First-principles data

| crystal | symmetry | theory | shear modulus of elasticity [GPa] | E [GPa] | transverse contraction ratio | density [g/cm³] | B [GPa] | elastic anisotropy index Aᵁ | experimental value |
|---|---|---|---|---|---|---|---|---|---|
| MoPd5 | Cmmm | DFT (r2SCAN) | 82.7 | 218 | 0.32 | 11.6 | 199 | 0.44 | - |
| Cs6K3GaSb4 | P6_3/mmc | r2SCAN+rVV10 | 9.0 | 22.8 | 0.26 | 4.13 | 15.8 | 0.03 | density = 4.075 g/cm³ (hexagonal, calculated from X-ray cell) |
| SrMn(PO4)2 | C2/m | r2SCAN+U | 57.4 | 140 | 0.22 | 3.76 | 73.0 | 0.74 | - |
| NbSb3(PO4)6 | R3 | DFT (r2SCAN) | 30.4 | 78.5 | 0.29 | 3.62 | 62.5 | 1.3 | - |
| AlSiS3 | P-31m | r2SCAN+rVV10 | 23.1 | 58.5 | 0.26 | 2.56 | 27.6 | 15 | - |
| MnGeSe3 | R-3 | r2SCAN+rVV10 | 14.4 | 38.2 | 0.33 | 5.32 | 30.8 | 4.9 | - |
| CaAgSn | P-6m2 | DFT (r2SCAN) | 33.3 | 82.4 | 0.24 | 6.01 | 48.4 | 0.36 | - |
| Y3AuO6 | P-1 | DFT (r2SCAN) | 69.2 | 181 | 0.30 | 6.86 | 150 | 0.58 | - |
| Ir3Zn8 | C2/m | DFT (r2SCAN) | 61.3 | 163 | 0.33 | 12.2 | 156 | 2.7 | - |
| Hf2TiAs3 | P-3m1 | DFT (r2SCAN) | 70.4 | 176 | 0.25 | 9.14 | 116 | 1.4 | - |
| PdPtBi | C2/m | DFT (r2SCAN) | 25.5 | 69.8 | 0.37 | 13.9 | 84.4 | 1.3 | - |
| HfNbPd | P4/nmm | DFT (r2SCAN) | 53.6 | 144 | 0.34 | 11.6 | 154 | 0.41 | - |
| BaMg5Bi4 | P-3m1 | r2SCAN+rVV10 | 18.4 | 47.8 | 0.30 | 5.93 | 39.3 | 0.30 | - |
| Y3Ag2Ga | P-3m1 | DFT (r2SCAN) | 29.6 | 78.1 | 0.32 | 6.48 | 71.8 | 0.45 | - |
| NiAs-type niobium monosulfide | - | DFT (r2SCAN) | 103 | 261 | 0.27 | 6.65 | 185 | 1.2 | - |
| Zr2ON2 | P1 | DFT (r2SCAN) | 99.5 | 258 | 0.30 | 5.76 | 211 | 0.03 | - |